First-principles data

| Compound | System | Theory | Remark | Result |
|---|---|---|---|---|
| H-covered Ge(110) | neutral B atom on Ge's site, 1.36 nm² surface cell | r2SCAN+rVV10 | this method missed its lab check | segregation energy from the sixth atomic layer to the top atomic layer (negative if favourable) -0.42 eV; segregation energy from the sixth atomic layer to the second atomic layer (negative if favourable) -0.05 eV; segregation energy from the sixth atomic layer to the third atomic layer (negative if favourable) 0.00 eV; segregation energy from the sixth atomic layer to the fourth atomic layer (negative if favourable) -0.01 eV; segregation energy from the sixth atomic layer to the top atomic layer, with that site's H gone to the gas as ½ H2 (negative if favourable) 0.32 eV |
| H-covered Si(110) | neutral Bi atom on Si's site, 1.25 nm² surface cell | HSE06-D3(BJ)//r2SCAN+rVV10 | r2SCAN+rVV10 missed its lab check; its electronic state is in doubt | segregation energy from the sixth atomic layer to the top atomic layer (negative if favourable) 0.25 eV; segregation energy from the sixth atomic layer to the second atomic layer (negative if favourable) 0.09 eV; segregation energy from the sixth atomic layer to the third atomic layer (negative if favourable) 0.03 eV; segregation energy from the sixth atomic layer to the fourth atomic layer (negative if favourable) -0.01 eV; segregation energy from the sixth atomic layer to the top atomic layer, with that site's H gone to the gas as ½ H2 (negative if favourable) -1.44 eV |
| clean AlN (10-10) facet | neutral Be atom on Al's site, 1.23 nm² surface cell | RPBE//r2SCAN+rVV10 | r2SCAN+rVV10 missed its lab check; a carrier lies partly on the slab's underside; may include the trapping of the dopant's carrier | segregation energy from the sixth atomic layer to the top atomic layer (negative if favourable) -1.85 eV; segregation energy from the sixth atomic layer to the third atomic layer (negative if favourable) -0.40 eV |
| H-covered Ge(110) | neutral Al atom on Ge's site, 1.36 nm² surface cell | r2SCAN+rVV10 | this method missed its lab check | segregation energy from the sixth atomic layer to the top atomic layer (negative if favourable) 0.16 eV; segregation energy from the sixth atomic layer to the second atomic layer (negative if favourable) 0.06 eV; segregation energy from the sixth atomic layer to the third atomic layer (negative if favourable) 0.03 eV; segregation energy from the sixth atomic layer to the fourth atomic layer (negative if favourable) 0.00 eV; segregation energy from the sixth atomic layer to the top atomic layer, with that site's H gone to the gas as ½ H2 (negative if favourable) 0.20 eV |